We ran DFT-r2SCAN on chlorine incorporated in place of oxygen in a low-density amorphous InGaZnO<sub>4</sub> network (mass density 5.53 g/cm³) (charge +1, as a chloride ion, with Cl bonded to Zn at 2.26 Å, In at 2.63 Å, In at 2.83 Å) (remark: a learned potential made the glass; a lower form of another sort isn't counted) and found that its highest harmonic vibrational frequency of the defect atoms (host fixed) is 312 cm⁻¹ and its Bader charge on that Cl atom is -0.67 e.

When F on O's site in amorphous Ga-Zn oxide (Ga:Zn = 1:1) (charge +1, as a fluoride ion, with F bonded to Zn at 1.98 Å, Zn at 2.02 Å, Zn at 2.07 Å) is calculated with DFT-r2SCAN (remark: a learned potential made the glass), the highest harmonic vibrational frequency of the defect atoms (host fixed) is 414 cm⁻¹ and the Bader charge on that F atom is -0.79 e.

When fluorine substituting for oxygen in amorphous indium gallium zinc oxide (In:Ga:Zn = 3:1:1) (charge +1, as a fluoride ion, with F bonded to Ga at 1.97 Å, In at 2.29 Å, In at 2.52 Å, In at 2.61 Å) is calculated with DFT-r2SCAN (remark: a learned potential made the glass), the highest harmonic vibrational frequency of the defect atoms (host fixed) is 372 cm⁻¹ and the Bader charge on that F atom is -0.81 e.